First-principles data

1. Sr₂InAs₂ (space group Cmc2₁): HSE theoretical band gap 0.00 eV
2. PoCl (space group C2/m): HSE theoretical band gap 1.01 eV
3. Zn₃V₄(PO₄)₆ (space group P1̄): HSE theoretical band gap 3.28 eV
4. Ni₃Pt₄Sb (space group I4/mmm): r²SCAN theoretical band gap 0.00 eV
5. Ca₂LaAu₂ (space group Pmmn): r²SCAN theoretical band gap 0.00 eV
6. C₁₄H₂₄N₆Rb₂ (space group P1̄): HSE theoretical band gap 1.36 eV
7. La₃CS₂ (space group C2/c): HSE theoretical band gap 0.00 eV
8. CaYGa₂ (space group Amm2): r²SCAN theoretical band gap 0.00 eV